DFT results

SnVLa [P4/nmm] was studied in DFT-r2SCAN, where its unsigned quadrupole coupling constant (QCC) of V equals 2.20 MHz, its highest nuclear quadrupole resonance frequency of vanadium equals 0.471 MHz, its EFG tensor eigenvalue V_zz for Sn equals 2.08 ×10²¹ V/m² and its Sn-site field-gradient asymmetry parameter equals 0.00.